Calculated properties

* amorphous HfO2 with 6.7 OH per 100 Å², then with 0.8 OH per 100 Å² replaced by Br, recoil ejection of HfBr from the surface, kick along the outward normal to the group HfBr as a whole, which has 6 Hf-O bonds to the surface and whose Hf lies 2.37 Å below the highest atom, 1.19 nm² cell at 0 K, one trajectory after a recoil of 15.79 eV, the departing fragment being the kicked atoms with any ligands that hung on them, less any that have broken away: r2SCAN molecular dynamics (remark: may be off, as the trajectory didn't conserve energy well; a learned potential made the glass) magnetic moment within the departing fragment's atomic spheres at 16.3 fs 0.00 Bohr magnetons, magnetic moment within the departing fragment's atomic spheres at 32.8 fs 0.00 Bohr magnetons, magnetic moment within the departing fragment's atomic spheres at 50.8 fs 0.00 Bohr magnetons, magnetic moment within the departing fragment's atomic spheres at 70.3 fs 0.00 Bohr magnetons, magnetic moment within the departing fragment's atomic spheres at 91.3 fs 0.00 Bohr magnetons, magnetic moment within the departing fragment's atomic spheres at 118.3 fs 0.00 Bohr magnetons
* Si–H- and NH-bearing β-Si3N4(0001) (6.0 and 6.0 per nm² respectively), recoil ejection of SiH from the surface, kick along the outward normal to the group SiH as a whole, which has 3 Si-N bonds to the surface and whose Si lies 1.16 Å below the highest atom, 1.50 nm² cell at 0 K, one trajectory after a recoil of 19.9 eV, the departing fragment being the kicked atoms with any ligands that hung on them, less any that have broken away: r2SCAN molecular dynamics (remark: may be off, as the trajectory didn't conserve energy well) magnetic moment within the departing fragment's atomic spheres at 225.44 fs 0.00 Bohr magnetons, magnetic moment within the departing fragment's atomic spheres at 270.78 fs 0.00 Bohr magnetons, magnetic moment within the departing fragment's atomic spheres at 409.26 fs 0.00 Bohr magnetons
* initially clean Al(110) with 13.3 Cl atoms added per nm², recoil ejection of AlCl from the surface, kick along the outward normal to the group fragment of 1 Al and 1 Cl as a whole with ligands that it shared with its neighbours, which has 6 Al-Al and 1 Cl-Al bonds to the surface and whose Al lies 5.69 Å below the highest atom, 0.90 nm² cell at 0 K, one trajectory after a recoil of 6.039 eV, the departing fragment being the kicked atoms with any ligands that hung on them, less any that have broken away: r2SCAN molecular dynamics (remark: may be off, as the trajectory didn't conserve energy well) magnetic moment within the departing fragment's atomic spheres at 13.57 fs 0.00 Bohr magnetons, magnetic moment within the departing fragment's atomic spheres at 27.28 fs 0.00 Bohr magnetons, magnetic moment within the departing fragment's atomic spheres at 44.15 fs 0.00 Bohr magnetons, magnetic moment within the departing fragment's atomic spheres at 63.77 fs 0.00 Bohr magnetons, magnetic moment within the departing fragment's atomic spheres at 97.7 fs 0.00 Bohr magnetons, magnetic moment within the departing fragment's atomic spheres at 140.55 fs 0.00 Bohr magnetons
* Si0.5Ge0.5(100) with OH bound to the Si and H bound to the Ge of every dimer, alternately on either side of the row, recoil ejection of GeH from the surface, kick along the outward normal to the group GeH as a whole, which has 2 Ge-Ge and 1 Ge-Si bonds to the surface and whose Ge lies 2.09 Å below the highest atom, 1.22 nm² cell at 0 K, one trajectory after a recoil of 8.068 eV, the departing fragment being the kicked atoms with any ligands that hung on them, less any that have broken away: r2SCAN molecular dynamics magnetic moment within the departing fragment's atomic spheres at 138.87 fs 0.74 Bohr magnetons, magnetic moment within the departing fragment's atomic spheres at 173.37 fs 0.76 Bohr magnetons